Relaxed structures from a DFT study of a free-standing 0.87 nm diameter [2-1-10] nanowire of Pd2Si (P-62m); 27 atoms per repeat

They can include metastable forms, forms that only their symmetry keeps from distorting, and reference structures, such as a clean host or a free molecule. Many lattices were held, and may come from another functional.

A wire (18 Pd and 9 Si atoms), relaxed in PBEsol:
27
Lattice="6.4791 0 0 0 19.4 0 0 -9.7 16.8009" pbc="T F F"
Pd 4.68 4.85 5.231
Si 3.17 3.008 5.591
Si 3.17 6.692 5.591
Pd 0.852 3.066 5.754
Pd 0.852 6.634 5.754
Si 6.373 4.85 6.965
Pd 4.902 2.874 7.135
Pd 4.902 6.826 7.135
Pd 2.695 4.85 7.158
Pd 2.543 1.536 7.445
Pd 2.543 8.164 7.445
Si 0.216 1.419 7.477
Si 0.216 8.281 7.477
Pd 0.893 3.43 8.668
Pd 0.893 6.27 8.668
Pd 4.931 4.85 9.062
Si 3.364 2.976 9.168
Si 3.364 6.724 9.168
Pd 5.409 1.674 9.517
Pd 5.409 8.026 9.517
Pd 1.851 2.015 10.714
Pd 1.851 7.685 10.714
Si 6.39 3.395 10.903
Si 6.39 6.305 10.903
Pd 1.789 4.85 10.956
Pd 4.13 3.463 11.349
Pd 4.13 6.237 11.349

A wire (18 Pd and 9 Si atoms), relaxed in r2SCAN:
27
Lattice="6.4791 0 0 0 19.4 0 0 -9.7 16.8009" pbc="T F F"
Pd 4.688 4.85 5.218
Si 3.182 2.976 5.582
Si 3.182 6.725 5.582
Pd 0.854 3.023 5.724
Pd 0.854 6.677 5.724
Si 6.405 4.85 6.949
Pd 4.908 2.866 7.136
Pd 2.654 4.85 7.074
Pd 4.908 6.834 7.136
Pd 2.55 1.496 7.441
Pd 2.55 8.204 7.441
Si 0.217 1.396 7.469
Si 0.217 8.304 7.469
Pd 0.897 3.41 8.68
Pd 0.897 6.29 8.68
Pd 4.886 4.85 9.047
Si 3.379 2.925 9.184
Si 3.379 6.775 9.184
Pd 5.414 1.619 9.522
Pd 5.414 8.081 9.522
Pd 1.855 1.966 10.735
Pd 1.855 7.734 10.735
Si 6.389 3.338 10.918
Si 6.389 6.362 10.918
Pd 1.724 4.85 11.013
Pd 4.131 3.448 11.364
Pd 4.131 6.252 11.364
